Calculated properties

r2SCAN run on AgBS2 [I-42d] (remark: signs depend on the cell's orientation) finished: piezoelectric stress constant (e14) = 0.33 C m⁻², piezoelectric stress constant (e36) = 0.04 C m⁻²
r2SCAN and HSE06 run on AgCrTeO6 [Cc] (remark: signs depend on the cell's orientation) finished: piezoelectric stress constant (e11) = 0.54 C m⁻², piezoelectric stress constant (e12) = -0.15 C m⁻², piezoelectric stress constant (e13) = -0.03 C m⁻², piezoelectric stress constant (e15) = 0.01 C m⁻², piezoelectric stress constant (e24) = 0.04 C m⁻², piezoelectric stress constant (e26) = -0.22 C m⁻²
r2SCAN run on In3PO4 [P6_3] (remark: signs depend on the cell's orientation) finished: piezoelectric stress constant (e14) = -0.06 C m⁻², piezoelectric stress constant (e15) = -0.02 C m⁻², piezoelectric stress constant (e31) = -0.03 C m⁻², piezoelectric stress constant (e33) = 0.12 C m⁻²
r2SCAN run on CsNa2Be6(BO3)5 [C2] (remark: signs depend on the cell's orientation) finished: piezoelectric stress constant (e14) = 0.01 C m⁻², piezoelectric stress constant (e16) = 0.09 C m⁻², piezoelectric stress constant (e21) = 0.02 C m⁻², piezoelectric stress constant (e22) = 0.05 C m⁻², piezoelectric stress constant (e23) = 0.04 C m⁻², piezoelectric stress constant (e25) = 0.01 C m⁻²
r2SCAN run on ZnInF4 [P1] (remark: signs depend on the cell's orientation) finished: piezoelectric stress constant (e31) = 0.02 C m⁻², piezoelectric stress constant (e32) = 0.13 C m⁻², piezoelectric stress constant (e33) = 0.06 C m⁻², piezoelectric stress constant (e34) = 0.04 C m⁻², piezoelectric stress constant (e35) = -0.09 C m⁻², piezoelectric stress constant (e36) = -0.06 C m⁻²
r2SCAN run on InB3O6 [C2] (remark: signs depend on the cell's orientation) finished: piezoelectric stress constant (e14) = -0.40 C m⁻², piezoelectric stress constant (e16) = -0.44 C m⁻², piezoelectric stress constant (e21) = -0.34 C m⁻², piezoelectric stress constant (e22) = -0.43 C m⁻², piezoelectric stress constant (e23) = 0.13 C m⁻², piezoelectric stress constant (e25) = -0.38 C m⁻²
r2SCAN+rVV10 and r2SCAN run on Zn3Te2Se [Cc] (remark: signs depend on the cell's orientation) finished: piezoelectric stress constant (e31) = -0.01 C m⁻², piezoelectric stress constant (e32) = -0.01 C m⁻², piezoelectric stress constant (e33) = 0.05 C m⁻², piezoelectric stress constant (e35) = 0.00 C m⁻²
r2SCAN run on wurtz-stannite copper zinc silicon sulfide (remark: signs depend on the cell's orientation) finished: piezoelectric stress constant (e15) = -0.05 C m⁻², piezoelectric stress constant (e24) = -0.06 C m⁻², piezoelectric stress constant (e31) = -0.10 C m⁻², piezoelectric stress constant (e32) = -0.13 C m⁻², piezoelectric stress constant (e33) = 0.21 C m⁻²
r2SCAN run on La2CuAlS5 [Cmc2_1] (remark: signs depend on the cell's orientation) finished: piezoelectric stress constant (e15) = 0.01 C m⁻², piezoelectric stress constant (e24) = 0.29 C m⁻², piezoelectric stress constant (e31) = -0.53 C m⁻², piezoelectric stress constant (e32) = -0.18 C m⁻², piezoelectric stress constant (e33) = 0.63 C m⁻²
r2SCAN+rVV10 and r2SCAN run on tin(II) sulfide [Cmc2_1] (remark: signs depend on the cell's orientation) finished: piezoelectric stress constant (e15) = -0.95 C m⁻², piezoelectric stress constant (e24) = 0.76 C m⁻², piezoelectric stress constant (e31) = 0.27 C m⁻², piezoelectric stress constant (e32) = 0.32 C m⁻², piezoelectric stress constant (e33) = -1.94 C m⁻²
r2SCAN+rVV10 and r2SCAN run on Ba2LaInS5 [Cmc2_1] (remark: signs depend on the cell's orientation) finished: piezoelectric stress constant (e15) = 0.05 C m⁻², piezoelectric stress constant (e24) = 0.35 C m⁻², piezoelectric stress constant (e31) = -0.03 C m⁻², piezoelectric stress constant (e32) = 0.25 C m⁻², piezoelectric stress constant (e33) = -0.08 C m⁻²
PBEsol+U run on RuAsO4 [I4_1md] (remark: signs depend on the cell's orientation) finished: piezoelectric stress constant (e15) = -0.14 C m⁻², piezoelectric stress constant (e31) = 0.04 C m⁻², piezoelectric stress constant (e33) = -0.08 C m⁻²